We ran r2SCAN, harmonic on cubic perovskite SrSnO3 and found that its maximum Γ-point phonon frequency ω_max (r²SCAN, no non-analytic term correction) is 703 cm⁻¹, its frequency of the most unstable phonon mode from r2SCAN (negative, or 0 if all modes are stable) is -169 cm⁻¹, its lowest ω_opt(Γ) (r2SCAN, negative if imaginary) is 84 cm⁻¹, its upper limit of the r2SCAN phonon spectrum is 831 cm⁻¹, its r2SCAN frequency of the softest cell-doubling mode (imaginary shown as negative) is -169 cm⁻¹ and its r²SCAN-calculated wavenumber of the octahedral tilting phonon (negative when imaginary) is -169 cm⁻¹.